Computed values

Crystal  System  Method  Result
gaseous Ru(acac)(CO)  name: (acetylacetonato)(carbonyl)ruthenium  ωB97X-D3(BJ)  ZPE 3.333 eV
gaseous CH2SiMe3⁺  singlet, rearranged, cation of: trimethylsilylmethyl radical  ωB97X-D3(BJ)  ZPE 3.791 eV
gaseous BH3(CO)  name: carbonyltrihydridoboron  ωB97X-D3(BJ)  ZPE 1.008 eV; harmonic frequency of the softest vibrational mode 306 cm^-1; maximum harmonic vibrational wavenumber 2566 cm^-1
gaseous Hf(NH2)2(NMe2)⁻  singlet, anion of: diamido(dimethylamido)hafnium  ωB97X-D3(BJ)  ZPE 3.448 eV
gaseous WF5⁺  singlet, cation of: tungsten pentafluoride  ωB97X-D3(BJ)  ZPE 0.349 eV; harmonic frequency of the softest vibrational mode 111 cm^-1; maximum harmonic vibrational wavenumber 842 cm^-1
gaseous SiMe2(vinyl)  name: dimethyl(vinyl)silicon  ωB97X-D3(BJ)  ZPE 3.169 eV
gaseous Hf(MeCp)(NMe2)3  name: tris(dimethylamido)(methylcyclopentadienyl)hafnium  ωB97X-D3(BJ)  ZPE 9.761 eV
gaseous VCl3(NHMe)  name: trichloro(methylamido)vanadium  ωB97X-D3(BJ)  ZPE 1.593 eV
gaseous C6F12O⁻  doublet, anion of: perfluoro(2-methyl-3-pentanone)  ωB97X-D3(BJ)  ZPE 2.005 eV
gaseous MoS2⁻  quartet, anion of: molybdenum disulfide  ωB97X-D3(BJ)  ZPE 0.070 eV
gaseous OsO2⁺  doublet, cation of: osmium dioxide  ωB97X-D3(BJ)  ZPE 0.150 eV
gaseous GeMe3(tBu)⁺  doublet, cation of: (tert-butyl)trimethylgermane  ωB97X-D3(BJ)  ZPE 6.299 eV
gaseous SnBr3⁻  singlet, anion of: tin tribromide  ωB97X-D3(BJ)  ZPE 0.052 eV
gaseous SiH3Ph⁺  doublet, cation of: phenylsilane  ωB97X-D3(BJ)  ZPE 3.104 eV
gaseous RuH2F⁻  triplet, anion of: fluorodihydridoruthenium  ωB97X-D3(BJ)  ZPE 0.344 eV
gaseous Ge(CH2Ph)Cl3⁺  doublet, cation of: (benzyl)trichlorogermane  ωB97X-D3(BJ)  ZPE 3.361 eV